{"compound": "dried amorphous SiO2 surface with strained, exposed Si and a free OH density of 1.4 nm⁻²", "system": "Si atom (in Cl3Si; bonded to 3 Cl, and to O of the surface) of reacted SiHCl3 (split into Cl3Si (on O) and H (on Si)), adsorbed at an areal density of 0.69/nm²", "method": "r2SCAN+rVV10", "remark": "one small patch, and a learned potential made the glass; the surface is metastable, as it has a lower form; other products may be lower", "shortest Si–Cl bond length [Å]": 2.02, "longest Si-Cl bond distance [Å]": 2.04, "adsorbate–substrate bond distance d(Si–O) [Å]": 1.60, "vertical distance above the highest heavy atom of the adsorbate-free surface [Å]": 1.6}